Task: estimate the LDA result for a GaFe2Ti3(110) slab (space group P4/mmm) (film 8.2 angstroms in thickness).
Answer: density of states within about 0.2 eV of the Fermi energy 0.685 states/eV per atom

Q: What does r2SCAN give for a (001) film of RuFeIr3 (about 10 Å thick (on the ordered crystal's own axes), with Pt for the outermost Ir) (remark: doubtful)?
A: The density of states within about 0.2 eV of the Fermi energy is 1.063 states/eV per atom, the DOS spin polarization near EF is 0.64 % and the largest local magnetic moment (spin contribution) is 3.038 μ_B.

Q: What does LDA give for the (010) surface of Pd6ZnIn5 (space group C2/m) (20.5 Å film)?
A: The density of states within about 0.2 eV of the Fermi energy is 0.377 states/eV per atom.

Task: estimate the PBEsol result for a Pt2Th(100) slab (space group I4/mmm) (film 4.1 angstroms in thickness) (remark: doubtful).
Answer: density of states within about 0.2 eV of the Fermi energy 0.435 states/eV per atom

Task: estimate the HSE12s result for Ni3PdFe (space group P-1).
Answer: density of states within about 0.2 eV of the Fermi energy 0.243 states/eV per atom, DOS spin polarization near EF -16.92 % and largest local magnetic moment (spin contribution) 3.502 μ_B

Task: estimate the PBEsol result for a Cu4NiRh(110) slab (space group P4/mmm) (film 3.6 angstroms in thickness) (remark: doubtful).
Answer: density of states within about 0.2 eV of the Fermi energy 1.091 states/eV per atom

Q: What does PBEsol give for a (10-10) film of Zr3RhCo2Ga3 (about 12 Å thick (on the ordered crystal's own axes), with Mn for the outermost Co)?
A: The density of states within about 0.2 eV of the Fermi energy is 0.848 states/eV per atom and the DOS spin polarization near EF is -2.40 %.

Task: estimate the PBEsol result for the (100) surface of CoNiInSb (space group P21) (19.4 Å film).
Answer: density of states within about 0.2 eV of the Fermi energy 0.664 states/eV per atom

Task: estimate the r2SCAN result for a Ga3RhCa(100) slab (space group I4mm) (film 12.6 angstroms in thickness) (remark: doubtful: the cell's symmetry or starting geometry may have kept it from a lower structure).
Answer: density of states within about 0.2 eV of the Fermi energy 0.502 states/eV per atom

Task: estimate the SG4 result for CuPt4Nb5 (space group P4/mmm) (remark: doubtful).
Answer: density of states within about 0.2 eV of the Fermi energy 0.722 states/eV per atom

Q: What does optB88-vdW give for the (110) surface of HfTi4C5 (space group I4/mmm) (4.4 Å film) (remark: doubtful)?
A: The density of states within about 0.2 eV of the Fermi energy is 0.161 states/eV per atom.

Task: estimate the vdW-DF3-opt1 result for a sheet of AlInTe3 (space group R3m) (1 ML).
Answer: density of states within about 0.2 eV of the Fermi energy 0.349 states/eV per atom

Q: What does MS-B86bl give for a Rh2ThB2C(100) slab (space group I4/mmm) (film 3.8 angstroms in thickness) (remark: doubtful)?
A: The density of states within about 0.2 eV of the Fermi energy is 0.401 states/eV per atom.

Task: estimate the PBEsol result for MoTa2N3 (space group P-62m).
Answer: density of states within about 0.2 eV of the Fermi energy 0.657 states/eV per atom, Voigt–Reuss–Hill shear modulus 142.9 GPa, Young's modulus E in the Hill approximation 375.1 GPa, second-order elastic constant C11 483.9 GPa, second-order elastic constant C12 273.9 GPa and second-order elastic constant C13 210.8 GPa

Task: estimate the PBEsol result for a Ti4CO(110) slab (space group I4_1md) (film 4.9 angstroms in thickness).
Answer: density of states within about 0.2 eV of the Fermi energy 1.412 states/eV per atom

Task: estimate the PBEsol result for the (001) surface of Fe2GeO5 (space group Cmcm) (14.2 Å film).
Answer: density of states within about 0.2 eV of the Fermi energy 0.357 states/eV per atom, DOS spin polarization near EF 5.90 % and largest local magnetic moment (spin contribution) 3.648 μ_B

Q: What does r2SCAN give for the (010) surface of TaW2B4 (space group Immm) (8.0 Å film)?
A: The density of states within about 0.2 eV of the Fermi energy is 0.416 states/eV per atom.

Task: estimate the LDA result for a ULi2N2(11-20) slab (space group P-3m1) (film 6.9 angstroms in thickness).
Answer: density of states within about 0.2 eV of the Fermi energy 1.173 states/eV per atom, DOS spin polarization near EF 47.59 % and largest local magnetic moment (spin contribution) 1.482 μ_B

Task: estimate the r²SCAN+SOC result for a platinum monoboride(11-20) slab (space group P-3m1) (film 4.6 angstroms in thickness).
Answer: density of states within about 0.2 eV of the Fermi energy 0.292 states/eV per atom

Task: estimate the r2SCAN result for a CrV3(010) slab (space group Immm) (film 4.1 angstroms in thickness).
Answer: density of states within about 0.2 eV of the Fermi energy 1.502 states/eV per atom

Task: estimate the PBEsol result for an In3Se2S2(001) slab (space group C2/m) (film 13.3 angstroms in thickness).
Answer: density of states within about 0.2 eV of the Fermi energy 0.207 states/eV per atom

Task: estimate the rev-vdW-DF2 result for an AlAgPdHf(110) slab (space group F-43m) (film 13.6 angstroms in thickness).
Answer: density of states within about 0.2 eV of the Fermi energy 0.588 states/eV per atom

Task: estimate the r2SCAN result for a (110) film of AlCuNiIr (thickness ≈ 8 Å, Co substituted for the outermost Al).
Answer: density of states within about 0.2 eV of the Fermi energy 0.633 states/eV per atom, DOS spin polarization near EF -56.07 % and largest local magnetic moment (spin contribution) 2.291 μ_B

Q: What does PBEsol give for the (100) surface of LaTi2Ga4 (space group I4/mmm) (3.4 Å film)?
A: The density of states within about 0.2 eV of the Fermi energy is 1.588 states/eV per atom.